Calculated properties

Formula & Symmetry & System & Theory & Remark & Ballistic conductance per unit width G/W [G₀/nm] & Ballistic conductance per unit cross-sectional area [×10¹⁵ S/m²] & Ballistic conductance per area normalized to the bulk value & Ratio of electrical conductivity to that of the bulk for a common constant relaxation time & Ballistic conductance relative to the clean film along the same crystal direction \\
\hline
tetragonal NbAs & I4$_1$md, No. 109 & freestanding 1.13-nm-thick (112)-oriented thin film, asymmetric slab of 10 atomic layers, ordered H adlayer of 3.2 atoms/nm² on the Nb-terminated top surface, T = 300 K, transport along [1$\bar{1}$0] & PBEsol on rescaled r2SCAN geometries & not checked against measurements; functionals differ widely on its moments & 2.88 & 0.199 & 3.23 & 1.13 & 0.810 \\
tetragonal CuAl$_2$ & I4/mcm, No. 140 & freestanding 3.11-nm-thick (110)-oriented thin film, 29 atomic layers, Al termination on both faces, as-cut d$_{12}$ = 1.35 Å to the subsurface Al layer, ordered H overlayer on the top face, coverage 4.9 atoms nm⁻², T = 300 K, I ∥ [1$\bar{1}$$\bar{1}$] & r²SCAN & not checked against measurements & 26.6 & 0.664 & 0.695 & 0.518 & 0.842 \\